Calculated properties

## GeSi₂ (Fmmm), V_Ge[0] (next to 2 Ge and 2 Si), 60-site supercell, μ_Si at the Si-rich limit
SCAN+rVV10 results
remark: doubtful: it includes the strain energy of another functional's geometry
ΔEf: 3.52 eV

## WMoRuNi (Pmmm), Ni_W[0], 32-atom supercell, referenced to the pure elements
r2SCAN+rVV10 results
ΔEf: 0.51 eV

## FrLiMgTe2 (I-4m2), neutral Mg vacancy, 25-atom cell, from the pure elements
r2SCAN results
ΔEf: 4.25 eV

## SnSi₇C₂ (Cm), V_Si[0] (site 7 of 7), 30-atom supercell, referenced to the pure elements
PBEsol results
ΔEf: 1.87 eV

## IrPt₃ (Pm-3m), V_Ir[0], 32-site supercell, μ_Ir at the Ir-rich limit
BEEF-vdW results
remark: doubtful: it includes the strain energy of another functional's geometry
ΔEf: 0.34 eV

## Sc₂Pt₃CuSi₄ (P-4m2), Pt_Sc[0], 40-atom supercell, referenced to the pure elements
PBEsol results
ΔEf: 2.43 eV

## In7GaP8 (Fmm2), neutral P-on-In antisite (site 1 of 3), 32-atom cell, from the pure elements
AM05 results
remark: doubtful: it includes the strain energy of another functional's geometry
ΔEf: 2.23 eV

## Ag₅Al₄ (I4/mmm), Cᵢ[0], 27-site supercell, μ_Al at the Al-rich limit
r2SCAN results
ΔEf: 1.81 eV

## HfTi5V2N4 (Pm), neutral N interstitial, 36-atom cell, from the pure elements
SCAN+rVV10 results
remark: doubtful: it includes the strain energy of another functional's geometry
ΔEf: -3.01 eV

## AuCu₂Sn₃ (R-3c), V_Sn[0], 24-atom supercell, referenced to the pure elements
HSE06 results
remark: doubtful: it includes the strain energy of another functional's geometry
ΔEf: 1.30 eV

## YRu2Ga2C (P4/mmm), neutral C vacancy, 24-atom cell, from the pure elements
PBEsol results
ΔEf: -0.47 eV

## Sn3PtS4Se4 (P1), neutral Se vacancy (site 1 of 4), 24-atom cell, from the pure elements
OFR2 results
remark: doubtful: it includes the strain energy of another functional's geometry
ΔEf: 1.49 eV

## ThP₂S₆ (P4₂/m), V_S[0] (2-fold site), 36-atom supercell, referenced to the pure elements
r2SCAN results
ΔEf: 1.33 eV

## RaFeTeO₆ (P312), Feᵢ[0], 27-atom supercell, referenced to the pure elements
SOGGA11 results
remark: doubtful: it includes the strain energy of another functional's geometry
ΔEf: 3.51 eV

## Fe₆CoPtNi₄ (Cm), Pt_Ni[0] (site 1 of 4), 36-atom supercell, referenced to the pure elements
HSE06 results
remark: doubtful: it includes the strain energy of another functional's geometry
ΔEf: -0.67 eV

## SnGeSi4N8 (I-4), neutral Si-on-N antisite (next to 2 Si), 28-atom cell, from the pure elements
LDA results
remark: doubtful: it includes the strain energy of another functional's geometry
ΔEf: 6.67 eV